With harmonic transition-state theory on RPBE//rev-vdW-DF2, we obtain for the reaction CH3OH* + Cl* → CH3O* + HCl* on Mo(111) (remark: freeing the products takes more than this barrier; a lower minimum lies just before the saddle; no saddle was found on the path; a reactant or product has no intact minimum) a base-10 logarithm of the per-site forward rate constant in s⁻¹ at 200 °C and unit coverages of 2.7, a base-10 logarithm of the per-site forward rate constant in s⁻¹ at 300 °C and unit coverages of 4.8 and a base-10 logarithm of the per-site forward rate constant in s⁻¹ at 400 °C and unit coverages of 6.3.
Calculations on CH$_3$CH$_2$CHC(a) → CH$_3$CHCHC(a) + H(a) on the Rh(211) facet with harmonic transition-state theory on rev-vdW-DF2 (remark: this method missed its lab check on barriers) yield a base-10 logarithm of the forward reaction rate constant in s⁻¹ at 200 °C of 11.9, a base-10 logarithm of the forward reaction rate constant in s⁻¹ at 300 °C of 12.0, a base-10 logarithm of the forward reaction rate constant in s⁻¹ at 400 °C of 12.1 and a log10 of the reverse reaction rate per site in s⁻¹ at unit coverages and 300 °C of 7.0.
With harmonic transition-state theory on RPBE//rev-vdW-DF2, we obtain for the reaction C6H6* + O* → cyclo[CCHCHCHCHCH]* + OH* on Ru(0001) a base-10 logarithm of the per-site forward rate constant in s⁻¹ at 200 °C and unit coverages of -5.4, a base-10 logarithm of the per-site forward rate constant in s⁻¹ at 300 °C and unit coverages of -2.2, a base-10 logarithm of the per-site forward rate constant in s⁻¹ at 400 °C and unit coverages of 0.1 and a log10 of the reverse reaction rate per site in s⁻¹ at unit coverages and 300 °C of 6.3.
With harmonic transition-state theory on RPBE//rev-vdW-DF2, we obtain for the elementary step BF(ads) + H(ads) → HF(ads) + B(ads) on Ir(111) (remark: the saddle is only one stage's, and another may be higher; DFT didn't follow the whole path) a base-10 logarithm of the per-site forward rate constant in s⁻¹ at 200 °C and unit coverages of -11.2, a base-10 logarithm of the per-site forward rate constant in s⁻¹ at 300 °C and unit coverages of -7.0, a base-10 logarithm of the per-site forward rate constant in s⁻¹ at 400 °C and unit coverages of -4.0 and a log10 of the reverse reaction rate per site in s⁻¹ at unit coverages and 300 °C of 10.0.